First-principles data

La2Ti2O5Te (P4/mmm) | DFT-PBE | density of states within about 0.2 eV of the Fermi level: 0.424 states/eV per atom
CuSc (Cmcm) | PET-MAD-S 1.6 (machine-learned potential) | energy of formation: -0.27 eV/atom